Compound  Space group  Method  Bulk modulus [GPa]
Sc₆RuIr₄  Immm, orthorhombic  DFT (PBEsol)  147
SnGe2SiSeS7  P1  hybrid DFT (HSE06)  20
Ta₃W₄Mo₂  P3̄m1, trigonal  DFT (PBEsol)  274
Zr₆Zn₅In  Immm, orthorhombic  DFT (PBEsol)  111
Pt₃Pd₃Ge₂Si  P6̄, hexagonal  DFT (PBEsol)  201
TaNbMo2  P4/mmm  DFT (PBEsol)  240
Ba₂SrSb₂  P3̄m1, trigonal  DFT (PBEsol)  29
RbK2H2F  I4/mmm  DFT (PBEsol)  19
Zr₂TaTiO₈  C222, orthorhombic  SevenNet-l3i5 (machine-learned potential)  153
CrMoCN  P3m1, trigonal  DFT (PBEsol)  367
V₃Mo₈  C2/m, monoclinic  SevenNet-l3i5 (machine-learned potential)  254
Pd₅Se  C2/m, monoclinic  DFT (PBEsol)  177
Mg₃Pd₂In  P4/mmm, tetragonal  MACE-MPA-0 (machine-learned potential)  59
La₃NPSb  P2₁/m, monoclinic  DFT (PBEsol)  39
BaSn₂Te₃  Pmc2₁, orthorhombic  PET-MAD-S 1.6 (machine-learned potential)  28
Sr₆HfO₈  Fm3̄m, cubic  MACE-MPA-0 (machine-learned potential)  82
Mg₄TeS₃  Amm2, orthorhombic  hybrid DFT (HSE06)  46
Ga8Se3S5  Cm  PET-OMat-S+D3(BJ) (machine-learned potential)  34
La₃Pt₂NiIn₃  P6̄2m, hexagonal  PET-OMat-S (machine-learned potential)  79
Bi₆O₈S  R3̄, rhombohedral  MACE-MPA-0 (machine-learned potential)  32
Cs₂Rb₂OAt₂  I4/mmm, tetragonal  DFT (PBEsol)  11
InGa3Se4Te2  Cm  PET-OMat-S (machine-learned potential)  21
Ta₅NbW₆  Immm, orthorhombic  PET-MAD-S 1.6 (machine-learned potential)  180
Na₃TeF  Pm3̄m, cubic  WC  30